When the dissociation of adsorbed SiHCH₃ into adsorbed CH₃ and SiH on the Si-terminated (112) surface of tetragonal MoSi₂ is calculated with RPBE//rev-vdW-DF2 (remark: not checked against measurements; the surface itself rearranges), the reaction energy for separately adsorbed reactants and products is -0.30 eV.

When O vacancy with added H near the amorphous Al₂O₃/amorphous InGaZn₄O₇ interface (6.4 Å into the amorphous InGaZn4O7 from interface 1) is calculated with TASK (remark: one site in one model; the glass itself may hold the carrier; the passivant doesn't stay bonded at the defect; includes a wider rearrangement of the stack; the same calculation in HSE06 missed its lab check), the thermodynamic transition level ε(+3/+1) relative to the valence band maximum of amorphous InGaZn₄O₇ is 1.29 eV.